formula	space group	functional	remark	energy relative to the composition-weighted average of CuInS2 and CuBS2 in their I-42d forms [meV per atom]
tetragonal Cu2InBS4	I-4	CAM-B3LYP	doubtful: it includes the strain energy of another functional's geometry	21.47